* GaAl5As6 (#8), neutral H interstitial, vs. pure elements, 36 atoms/cell: LDA (remark: doubtful: it includes the strain energy of another functional's geometry) formation energy 1.40 eV
* NaCl-type yttrium bismuthide, neutral H interstitial, supercell of 32 atoms, under yttrium-rich conditions: PBEsol (remark: doubtful) formation energy 0.54 eV
* wurtzite magnesium telluride (#186), neutral vacancy on the Te sublattice, supercell of 36 atoms, under magnesium-rich conditions: PBE formation energy 1.85 eV
* Ba2TiMnO6 (#225), neutral vacancy on the O sublattice, vs. pure elements, 30 atoms/cell: PBEsol (remark: not the ground state) formation energy 3.49 eV
* ThSiS (#139), neutral vacancy on the Th sublattice, vs. pure elements, 30 atoms/cell: PET-MAD-S 1.6 (machine-learned potential) formation energy 4.70 eV
* InGaAl4N6 (#8), neutral Ga self-interstitial, vs. pure elements, 24 atoms/cell: PBEsol formation energy 7.88 eV
* VNb2TaO8 (Cmm2), neutral Nb vacancy (site 2 of 2), 24-atom cell, from the pure elements: WC (remark: doubtful: it includes the strain energy of another functional's geometry) formation energy 3.36 eV
* MgScAlO4 (#160), neutral vacancy on the O sublattice (next to 1 Mg and 3 Sc), vs. pure elements, 28 atoms/cell: PBEsol formation energy 6.59 eV
* ordered Cd0.5Hg0.5I2 (#115), neutral vacancy on the Cd sublattice, vs. pure elements, 24 atoms/cell: PBE+D3(BJ) formation energy 2.96 eV
* BaCuP (P63/mmc), neutral Cu vacancy, 24-atom cell, from the pure elements: LDA formation energy 0.87 eV
* rock-salt ScN (Fm-3m), neutral N vacancy, 32-atom cell, Sc-rich: LDA (remark: doubtful: it includes the strain energy of another functional's geometry) formation energy -0.70 eV
* LiNbO3-type magnesium metasilicate, neutral vacancy on the Mg sublattice, vs. pure elements, 40 atoms/cell: PBEsol formation energy 8.25 eV